Calculated properties

HfSi2 (Cmcm, no. 63) (stoichiometric crystal) was studied in RPBE + transition-state theory with r²SCAN vibrations (remark: the same calculation in r2SCAN missed its lab check on diffusion in compounds; a lower path may exist), where its Arrhenius activation energy of the b-axis net-transport diffusion coefficient (not the tracer one) of Hf at 300 °C equals 5.65 eV, its log₁₀(Db / cm² s⁻¹) for net Hf transport at 100 °C (non-tracer) equals -75.6, its log₁₀(Db / cm² s⁻¹) for net Hf transport at 300 °C (non-tracer) equals -49.0 and its log₁₀(Db / cm² s⁻¹) for net Hf transport at 400 °C (non-tracer) equals -41.6.

Within RPBE + transition-state theory with r²SCAN vibrations, HfAl (Cmcm, no. 63) (stoichiometric crystal) (remark: the same calculation in r2SCAN missed its lab check on diffusion in compounds; a lower path may exist) is found to have an Arrhenius activation energy of the b-axis net-transport diffusion coefficient (not the tracer one) of Hf at 300 °C of 4.65 eV, a log₁₀(Db / cm² s⁻¹) for net Hf transport at 100 °C (non-tracer) of -62.7, a log₁₀(Db / cm² s⁻¹) for net Hf transport at 300 °C (non-tracer) of -40.8 and a log₁₀(Db / cm² s⁻¹) for net Hf transport at 400 °C (non-tracer) of -34.8.